Relaxed structures from a DFT study of Mg on Si's site next to P on Si's site in SiC (P63mc)

They can include metastable forms and reference structures, such as a clean host or a free molecule. Learned potentials proposed many of the starting structures, and made any amorphous part.

A periodic cell (C200MgPSi198, charge -1), relaxed in r2SCAN:
400
Lattice="15.3893 0 0 -7.6947 13.3275 0 0 0 20.1545" pbc="T T T"
Si 0 0.001 -0.001
Si 3.078 0 0
Si 6.155 0.001 0
Si 9.234 0.001 0
Si 12.311 0.001 -0.001
Si -1.539 2.666 0.001
Si 1.539 2.665 0.001
Si 4.616 2.665 0.001
Si 7.695 2.666 0.001
Si 10.772 2.666 0
Si -3.078 5.331 0
Si -0.001 5.331 0
Si 3.077 5.331 -0.001
Si 6.156 5.331 -0.001
Si 9.234 5.331 -0.001
Si -4.617 7.996 0
Si -1.54 7.996 0
Si 1.538 7.996 -0.001
Si 4.617 7.997 -0.001
Si 7.695 7.996 -0.002
Si -6.155 10.663 -0.001
Si -3.079 10.663 0
Si -0.001 10.662 -0.001
Si 3.078 10.662 -0.001
C 0 0 1.888
C 3.078 0 1.888
C 6.155 0 1.889
C 9.234 0.001 1.887
C 12.311 0 1.887
C -1.54 2.666 1.89
C 1.539 2.666 1.89
C 4.616 2.666 1.889
C 7.695 2.666 1.889
C 10.772 2.666 1.889
C -3.078 5.332 1.89
C -0.001 5.332 1.888
C 3.077 5.333 1.886
C 6.156 5.332 1.888
C 9.233 5.331 1.889
C -4.617 7.996 1.889
C -1.54 7.997 1.889
C 1.538 7.997 1.888
C 4.617 7.997 1.888
C 7.694 7.996 1.887
C -6.156 10.662 1.888
C -3.078 10.663 1.889
C 0 10.662 1.887
C 3.078 10.662 1.888
C 6.154 10.662 1.885
Si 0 1.777 2.522
Si 3.078 1.775 2.524
Si 6.155 1.777 2.521
Si 9.233 1.777 2.521
Si 12.311 1.777 2.521
Si -1.539 4.442 2.522
Si 1.539 4.444 2.519
Si 4.616 4.444 2.518
Si 7.694 4.442 2.521
Si 10.772 4.442 2.521
Si -3.079 7.108 2.522
Si -0.001 7.109 2.52
Si 3.077 7.108 2.519
Si 6.155 7.108 2.519
Si 9.233 7.108 2.52
Si -4.617 9.774 2.519
Si -1.539 9.774 2.52
Si 1.538 9.774 2.52
Si 4.616 9.774 2.519
Si 7.693 9.773 2.516
Si -6.154 12.441 2.521
Si -3.08 12.44 2.523
Si 0 12.439 2.518
Si 3.077 12.439 2.519
Si 6.155 12.439 2.517
C -0.001 1.776 4.414
C 3.078 1.775 4.417
C 6.156 1.778 4.412
C 9.233 1.777 4.415
C 12.311 1.777 4.416
C -1.539 4.442 4.417
C 1.538 4.447 4.409
C 4.616 4.447 4.409
C 7.694 4.443 4.416
C 10.772 4.443 4.416
C -3.08 7.109 4.418
C -0.001 7.109 4.414
C 3.077 7.11 4.413
C 6.155 7.109 4.415
C 9.233 7.109 4.417
C -4.617 9.773 4.412
C -1.539 9.774 4.413
C 1.539 9.774 4.414
C 4.616 9.774 4.415
C 7.69 9.772 4.408
C -6.155 12.44 4.414
C -3.08 12.44 4.416
C 0.003 12.438 4.408
C 3.078 12.439 4.413
C 6.153 12.437 4.409
Si 9.233 -0.001 5.039
Si 12.311 -0.001 5.038
Si -1.537 2.664 5.043
Si 1.54 2.669 5.038
Si 4.615 2.669 5.038
Si 7.692 2.664 5.043
Si 10.772 2.664 5.041
Si -3.078 5.331 5.041
Si 0.001 5.332 5.04
Si 3.077 5.332 5.039
Si 6.154 5.331 5.039
Si 9.232 5.33 5.04
Si -4.619 7.999 5.041
Si -1.539 7.998 5.04
Si 1.538 7.998 5.039
Si 4.615 7.997 5.038
Si 7.693 7.998 5.037
Si -3.078 10.664 5.04
Si -0.001 10.664 5.04
Si 3.077 10.663 5.039
Si 6.155 10.663 5.037
Si 9.23 10.662 5.025
Si -1.536 13.326 5.038
Si 7.692 13.324 5.037
Si 3.078 0 5.064
C 9.236 -0.001 6.925
C -1.537 2.663 6.931
C 1.539 2.677 6.91
C 4.616 2.677 6.91
C 7.693 2.665 6.93
C 10.772 2.665 6.928
C -3.079 5.332 6.93
C -0.001 5.334 6.925
C 3.077 5.335 6.925
C 6.156 5.335 6.926
C 9.233 5.331 6.928
C -1.539 7.997 6.927
C 1.538 7.998 6.927
C 4.616 7.998 6.927
C 7.694 7.997 6.93
C 10.769 8 6.936
C -3.078 10.659 6.923
C -0.001 10.662 6.928
C 3.078 10.662 6.928
C 6.156 10.661 6.931
C 9.223 10.655 6.903
C -1.529 13.322 6.91
C 4.615 13.326 6.925
C 7.686 13.317 6.916
C -4.618 13.325 6.955
Si 9.228 8.894 7.549
Si 7.706 11.548 7.541
Si 1.517 0.906 7.577
Si 4.642 0.904 7.576
Si 7.694 0.884 7.565
Si 10.772 0.886 7.559
Si 13.851 0.882 7.564
Si 0.005 3.556 7.565
Si 3.078 3.551 7.556
Si 6.151 3.555 7.564
Si 9.231 3.552 7.56
Si 12.313 3.552 7.561
Si -1.537 6.221 7.56
Si 1.539 6.22 7.559
Si 4.615 6.219 7.558
Si 7.693 6.219 7.558
Si 10.771 6.22 7.559
Si -3.074 8.887 7.565
Si -0.001 8.887 7.559
Si 3.076 8.886 7.558
Si 6.152 8.884 7.558
Si -4.632 11.527 7.564
Si -1.546 11.557 7.556
Si 1.537 11.552 7.559
Si 4.617 11.552 7.557
C 1.374 0.989 9.383
C 4.788 0.987 9.383
C 3.079 3.556 9.449
C -4.677 11.328 9.409
C 7.733 0.884 9.457
C 10.776 0.886 9.454
C 13.823 0.87 9.457
C -0.014 3.588 9.457
C 6.173 3.591 9.457
C 9.238 3.557 9.454
C 12.31 3.554 9.455
C -1.54 6.222 9.454
C 1.539 6.224 9.454
C 4.616 6.224 9.454
C 7.702 6.231 9.453
C 10.765 6.226 9.454
C -3.06 8.86 9.459
C 0 8.886 9.454
C 3.077 8.886 9.454
C 6.149 8.882 9.455
C 9.204 8.91 9.479
C 1.54 11.549 9.454
C 4.629 11.548 9.453
C 7.752 11.514 9.468
C -1.558 11.554 9.451
Mg 3.081 0.014 10.05
Si 0.014 0.033 10.069
Si 6.158 0.028 10.063
Si 9.244 0.002 10.078
Si 12.304 0 10.079
Si -1.533 2.663 10.072
Si 1.522 2.661 10.061
Si 4.637 2.659 10.06
Si 7.694 2.665 10.072
Si 10.773 2.664 10.076
Si -3.076 5.332 10.075
Si -0.005 5.339 10.077
Si 3.077 5.322 10.073
Si 6.161 5.341 10.077
Si 9.233 5.33 10.077
Si -4.605 7.997 10.082
Si -1.532 7.988 10.079
Si 1.538 7.997 10.076
Si 4.609 7.994 10.077
Si 7.674 7.988 10.086
P -6.133 10.642 10.056
Si -3.096 10.64 10.075
Si -0.013 10.668 10.074
Si 3.079 10.661 10.076
Si 6.16 10.652 10.082
C -6.153 10.658 11.897
C 0.001 -0.001 11.965
C 6.158 0.001 11.967
C -1.538 2.664 11.965
C 1.54 2.666 11.966
C 4.618 2.667 11.966
C 7.695 2.666 11.966
C 10.773 2.665 11.966
C -3.078 5.331 11.966
C 0 5.335 11.969
C 3.078 5.331 11.966
C 6.156 5.335 11.969
C 9.233 5.331 11.966
C -4.617 7.995 11.967
C -1.536 7.996 11.969
C 1.539 7.998 11.967
C 4.615 7.997 11.967
C 7.69 7.993 11.969
C -3.077 10.663 11.967
C -0.001 10.664 11.966
C 3.079 10.662 11.966
C 6.156 10.662 11.965
C 1.543 13.326 11.969
C 4.615 13.325 11.969
C 3.083 0.001 12.142
Si 0.009 1.778 12.593
Si 3.08 1.76 12.608
Si 6.149 1.774 12.592
Si 9.231 1.776 12.594
Si 12.314 1.777 12.594
Si -1.536 4.44 12.593
Si 1.54 4.435 12.593
Si 4.616 4.434 12.592
Si 7.692 4.439 12.595
Si 10.773 4.441 12.595
Si -3.073 7.106 12.596
Si 0.001 7.107 12.599
Si 3.076 7.105 12.595
Si 6.15 7.104 12.601
Si 9.233 7.105 12.596
Si -4.603 9.774 12.586
Si -1.541 9.777 12.595
Si 1.536 9.775 12.594
Si 4.614 9.773 12.596
Si 7.69 9.77 12.584
Si -0.007 12.445 12.594
Si 3.077 12.44 12.599
Si 6.161 12.446 12.593
Si -6.133 12.467 12.597
Si -3.092 12.455 12.611
C 0.003 1.775 14.495
C 3.078 1.798 14.517
C 6.154 1.777 14.497
C 9.234 1.777 14.493
C 12.312 1.777 14.492
C -1.539 4.442 14.492
C 1.538 4.446 14.494
C 4.618 4.446 14.493
C 7.694 4.443 14.493
C 10.773 4.442 14.492
C -3.078 7.109 14.492
C 0 7.109 14.495
C 3.078 7.109 14.493
C 6.155 7.109 14.495
C 9.234 7.107 14.491
C -4.623 9.779 14.484
C -1.538 9.771 14.493
C 1.539 9.774 14.492
C 4.617 9.774 14.492
C 7.7 9.774 14.48
C -6.175 12.421 14.504
C -3.057 12.429 14.517
C 0.004 12.439 14.494
C 3.078 12.439 14.495
C 6.152 12.439 14.491
Si 3.08 0 15.093
Si 9.233 0 15.114
Si 12.311 0 15.114
Si -1.535 2.663 15.114
Si 1.542 2.669 15.121
Si 4.615 2.669 15.121
Si 7.691 2.663 15.114
Si 10.772 2.665 15.114
Si -3.077 5.33 15.114
Si 0.001 5.331 15.114
Si 3.078 5.33 15.113
Si 6.154 5.33 15.114
Si 9.233 5.329 15.114
Si -4.618 7.999 15.111
Si -1.538 7.998 15.115
Si 1.539 7.997 15.114
Si 4.615 7.996 15.115
Si 7.695 7.997 15.11
Si -3.074 10.665 15.118
Si 0 10.664 15.113
Si 3.077 10.663 15.114
Si 6.157 10.664 15.109
Si 9.23 10.664 15.12
Si -1.536 13.325 15.122
Si 7.693 13.323 15.117
C 3.076 -0.001 17
C 6.159 0.002 17.013
C 9.234 0.001 17.006
C 12.312 0.001 17.005
C 15.387 0.001 17.008
C -1.539 2.666 17.006
C 1.535 2.668 17.012
C 4.62 2.668 17.013
C 7.696 2.666 17.006
C 10.773 2.666 17.005
C -3.078 5.331 17.004
C -0.001 5.331 17.006
C 3.078 5.331 17.005
C 6.156 5.331 17.006
C 9.234 5.331 17.004
C -4.617 7.997 17.002
C -1.54 7.996 17.006
C 1.539 7.997 17.005
C 4.616 7.997 17.005
C 7.695 7.998 17.002
C -3.079 10.657 17.009
C 0 10.662 17.005
C 3.078 10.662 17.005
C 6.158 10.661 17.001
C 9.233 10.658 17.009
Si 1.541 0.888 17.633
Si 4.615 0.888 17.633
Si 7.695 0.89 17.638
Si 10.773 0.889 17.634
Si 13.851 0.89 17.636
Si -0.001 3.554 17.638
Si 3.078 3.553 17.637
Si 6.156 3.554 17.638
Si 9.234 3.554 17.635
Si 12.312 3.554 17.635
Si -1.539 6.22 17.635
Si 1.539 6.219 17.634
Si 4.616 6.219 17.634
Si 7.694 6.22 17.633
Si 10.773 6.22 17.633
Si -3.078 8.884 17.637
Si -0.001 8.885 17.634
Si 3.077 8.885 17.635
Si 6.156 8.885 17.633
Si 9.234 8.885 17.636
Si -4.617 11.553 17.633
Si -1.54 11.551 17.635
Si 1.538 11.551 17.634
Si 4.617 11.551 17.632
Si 7.696 11.551 17.634
C 1.539 0.889 19.531
C 4.616 0.889 19.531
C 7.695 0.89 19.534
C 10.773 0.889 19.53
C 13.85 0.889 19.532
C -0.001 3.555 19.534
C 3.077 3.555 19.533
C 6.157 3.555 19.534
C 9.234 3.555 19.531
C 12.311 3.555 19.531
C -1.54 6.22 19.531
C 1.538 6.22 19.531
C 4.617 6.22 19.53
C 7.695 6.22 19.529
C 10.772 6.22 19.53
C -3.079 8.884 19.533
C -0.001 8.885 19.531
C 3.078 8.885 19.531
C 6.156 8.885 19.529
C 9.234 8.884 19.532
C -4.617 11.551 19.531
C -1.539 11.55 19.532
C 1.539 11.551 19.531
C 4.617 11.551 19.529
C 7.694 11.55 19.531
Si 6.155 10.662 20.152
